Computed values

Task: estimate the r2SCAN+D3(BJ) result for AsGa3In3Sb5 in Pm.
Answer: ΔHf -0.1 eV atom⁻¹

Task: estimate the PBEsol result for intermetallic Rh7Ag in Fm-3m.
Answer: ΔHf 0.2 eV atom⁻¹

Q: What does PBEsol give for intermetallic Al6Pb5 in R-3c?
A: The ΔHf is 0.3 eV atom⁻¹.

Q: What does r²SCAN give for Ga3Al2P2Sb3 in I-4m2?
A: The ΔHf is -0.3 eV atom⁻¹.

Task: estimate the r²SCAN result for Ca2N4SrTe in Pmn21.
Answer: ΔHf -0.6 eV atom⁻¹

Task: estimate the HSE06 result for IrRh7 in Fm-3m.
Answer: ΔHf 0.0 eV atom⁻¹

Task: estimate the rev-vdW-DF2 result for ordered GaTe0.5S0.5 in P3m1 (P3m1 order with 33% unlike pairs).
Answer: ΔHf -0.5 eV atom⁻¹

Task: estimate the PBEsol result for In4Sb3Se in Pmm2.
Answer: ΔHf -0.1 eV atom⁻¹

Task: estimate the r²SCAN result for Ni5CdP (nickel cadmium phosphide) in P4/mmm.
Answer: ΔHf -0.2 eV atom⁻¹

Q: What does MACE-MPA-0 (machine-learned potential) give for Ga2O8SbTa in Cmmm?
A: The ΔHf is -2.2 eV atom⁻¹.

Q: What does HSE06 give for Ba2CuNi3P8 in P-4m2 (remark: doubtful: it includes the strain energy of another functional's geometry)?
A: The ΔHf is -0.7 eV atom⁻¹.

Q: What does WC give for CoReAs2 (cobalt rhenium arsenide) in P63/mmc (remark: doubtful: it includes the strain energy of another functional's geometry)?
A: The ΔHf is 0.0 eV atom⁻¹.

Q: What does HSE06 give for delta-Al3Ni2 in P-3m1 (remark: doubtful: it includes the strain energy of another functional's geometry)?
A: The ΔHf is -0.7 eV atom⁻¹.
In the lab, it shows a formation enthalpy of -282.4 kJ/mol (hexagonal, 298 K).

Q: What does r²SCAN give for ZnAl2HfN4 (zinc aluminum hafnium nitride) in I-42m?
A: The ΔHf is -1.3 eV atom⁻¹.

Task: estimate the r²SCAN result for ordered YSc0.5Ga0.5N2 in C2.
Answer: ΔHf -1.5 eV atom⁻¹

Q: What does PBE+U give for intermetallic GdRh3Pd2 in P6322?
A: The ΔHf is -0.3 eV atom⁻¹.

Q: What does MACE-MPA-0 (machine-learned potential) give for Sr2TiPtO6 in P4/mcc?
A: The ΔHf is -2.4 eV atom⁻¹.

Q: What does MACE-MPA-0 (machine-learned potential) give for HfNb3O8 in R-3m?
A: The ΔHf is -2.7 eV atom⁻¹.

Task: estimate the rev-vdW-DF2 result for As3SbSe6 in P21/m.
Answer: ΔHf -0.1 eV atom⁻¹

Task: estimate the PBEsol result for As3Ga2In4Sb3 in P3m1.
Answer: ΔHf -0.1 eV atom⁻¹

Task: estimate the r²SCAN result for Pb3STe3Zn in R3m.
Answer: ΔHf -0.4 eV atom⁻¹

Q: What does PBEsol give for MgGa2Te4 (magnesium gallium telluride) in Ama2?
A: The ΔHf is -0.4 eV atom⁻¹.

Q: What does rVV10 give for S6Se4Sn4Ta in P3m1?
A: The ΔHf is -0.5 eV atom⁻¹.

Q: What does RPA@r2SCAN give for AlB3N3P in P-6m2?
A: The ΔHf is 1.5 eV atom⁻¹.